[PBE0-D3(BJ)/SMD//B3LYP-D4 with 12 explicit outer waters] reaction [Fe(H₂O)₆]²⁺ + C₂H₃O₂⁻ ⇌ [Fe(C₂H₃O₂)(H₂O)₅]⁺ + H₂O in aqueous solution, ligand, in any protonation state: acetate (remark: the same calculation in ωB97M-V/SMD missed its lab check; the method's mean absolute error on like measurements is 2.2 log units): log K for binding at 25 °C = 3.3
[ωB97M-V/C-PCM//B3LYP-D4 with no outer waters] aqueous ligand substitution [ScF₄(H₂O)₂]⁻ + F⁻ → [ScF₅(H₂O)]²⁻ + H₂O (remark: the same calculation in ωB97M-V/SMD missed its lab check): log K for binding at 25 °C = 10.1